DFT results

reconstructed clean monoclinic HfO2(001) in which each replaced O then gave way to 2 Cl, at 0.9 per nm², recoil ejection of Cl from the surface, kick along the outward normal to the Cl atom, which has 1 Cl-Hf bond to the surface and is outermost, 1.06 nm² cell at 0 K; r2SCAN meta-GGA; length of its Cl-Hf bond to the surface (before the kick): 2.38 Å; Bader charge of the kicked Cl (before the kick): -0.65 e; mean Bader charge of the Hf bonded to it (before the kick): 2.50 e